- W at the (20-21)[1-210] symmetric tilt grain boundary in hcp Ru, 1.39 solute atoms per nm²: DFT-PBEsol (remark: the same calculation in r2SCAN missed its lab check) E_seg at the most stable site (reference: most stable site in bulk Ru, negative = bound) -0.24 eV